Computed values

CH₃C(O)O* → CH₂C(O)O* + H* on Ru(0001) was studied in harmonic transition-state theory on rev-vdW-DF2 (remark: this method missed its lab check on barriers), where its lg(k_fwd/s⁻¹) at 200 °C equals 4.9, its lg(k_fwd/s⁻¹) at 300 °C equals 6.1, its lg(k_fwd/s⁻¹) at 400 °C equals 7.0 and its log10 of the backward rate constant in site⁻¹ s⁻¹ at 300 °C and unit coverages equals 6.7.

the reaction BO* → B* + O* on Al/Sc-terminated Al3Sc(111) was studied in harmonic transition-state theory on rev-vdW-DF2 (remark: this method missed its lab check on barriers; the saddle has no imaginary mode on a rigid slab; the surface itself rearranges), where its lg(k_fwd/s⁻¹) at 200 °C equals 7.4, its lg(k_fwd/s⁻¹) at 300 °C equals 8.3 and its lg(k_fwd/s⁻¹) at 400 °C equals 9.0.